Computed values

Compound	Space group	Case	Functional	Interatomic distance for the most elongated Al–Al neighbor pair under 12.5% tensile strain [Å]
Al3Sc	Pm-3m	L12 structure, under a constant hydrostatic pressure of 4 GPa, in tension along [100], other stresses relaxed, stress and strain counted from the hydrostatic state	DFT (r2SCAN)	3.008